HSE06 run on Cd1 Mg2 S1 Te4 Zn2 (Cm) finished: volume per atom = 29.9 Å3/atom
MACE-MPA-0 (machine-learned potential) run on Fe1 Ni4 Rh1 (Amm2) finished: isotropic shear modulus μ (Hill approximation) = 84.51 GPa, VRH Young's modulus = 222.1 GPa, Poisson's ratio νH in the Hill approximation = 0.314, polycrystalline longitudinal sound velocity = 5.796 km/s, vt (polycrystal) = 3.019 km/s, θD from elastic constants = 442.4 K
r²SCAN run on As2 Ba3 Br3 P1 Sr3 (Cm), +3.6% isotropic strain within the (010) plane finished: E(ε) − E(0) = 14.96 meV atom⁻¹, mean in-plane normal stress in the tension-positive convention = 1.767 GPa
PET-MAD-S 1.6 (machine-learned potential) run on Ga1 La3 Tl2 (P-3m1) finished: compression modulus = 48 GPa
PBE0-1/3 run on gamma-P3N5 (Imm2) finished: calculated energy gap = 5.66 eV [experiment: P3N5 (amorphous): optical gap 5.1 eV (film, approximate value)]
r2SCAN+D3(BJ)-ATM run on Ga4 O7 Sr1 (C2/c), uniaxially strained by +1.5% along [010] finished: static dielectric constant κ = 9.8
PBEsol run on KNaCdSn (F-43m) (remark: without LO-TO splitting) finished: highest Γ-point phonon frequency = 158 cm⁻¹
PBEsol run on Ag2 Al1 Ga1 O4 (Pnnm) finished: calculated energy gap = 1.15 eV
LAK run on B1 Ni1 Rh2 Y1 (P4/mmm), uniaxially strained by +2% along [100] finished: electronic density of states near the Fermi level (within about 0.2 eV) = 0.062 states/eV per atom
r²SCAN run on B2 Ge1 Mg1 N4 (I-42m), uniaxially strained by -1.2% along [100] finished: static dielectric constant κ = 11.2
HSE06 run on Al3 In1 N2 Sb2 (Cm) finished: electronic density of states near the Fermi level (within about 0.2 eV) = 0.111 states/eV per atom
B3LYP run on InGa7Sb8 (F-43m) (remark: doubtful: it includes the strain energy of another functional's geometry) finished: E_mix (ref. InSb and GaSb, both F-43m) = 9.878 meV atom⁻¹
LDA run on HfAl2 (P6/mmm) finished: electronic density of states near the Fermi level (within about 0.4 eV) = 0.501 states/eV per atom
r²SCAN run on Fe5Co (Cmmm) finished: theoretical density = 8.124 g/cm³, average nearest-neighbor distance ⟨dNN⟩ = 2.449 Å, unit-cell parameter a = 4.015 Å, b lattice parameter = 8.588 Å, cell parameter along the c axis = 4.009 Å, mean bond length between the Co site and its 8 nearest neighbours = 2.451 Å
HSE12s run on Co1 Fe2 Pd3 (P2/m) finished: electronic density of states near the Fermi level (within about 0.2 eV) = 0.262 states/eV per atom, DOS spin polarization near EF = -29.97 %, largest local spin magnetic moment μ_spin = 3.682 μB
GW (G₀W₀@PBEsol) run on Al1 Ti1 (Pm-3m), with the lattice vectors of FeAl finished: electronic density of states near the Fermi level (within about 0.2 eV) = 0.697 states/eV per atom, mean Fermi speed = 3.781 10⁵ m/s